Calculated properties

Q: What does r2SCAN+D3(BJ) give for delafossite YCuO2 (R-3m, No. 166)?
A: The calculated widest gap near the Fermi level is 2.918 eV and the calculated gap between filled and empty levels is 2.918 eV.
Experimentally, YCuO2 (phase not stated) has an optical gap of 3.5 eV.